- PbSi3O8 (space group C2): HSE06@PBE theoretical direct band gap 3.711 eV
- CoNiSn$_2$ (space group No. 25): PBE cell volume per atom 17 Å^3/atom
- CdNiO$_2$ (space group No. 156): PBEsol DOS near E$_F$ (about ±0.2 eV) 0.541 states/eV per atom, Fermi velocity averaged over the Fermi surface 1.718 10⁵ m/s, spin polarization near the Fermi level -84.77 %, max. atomic spin moment m$_s$ 1.518 μ_B
- Ni$_3$Sn$_4$ (space group No. 12): PBEsol DOS near E$_F$ (about ±0.2 eV) 0.447 states/eV per atom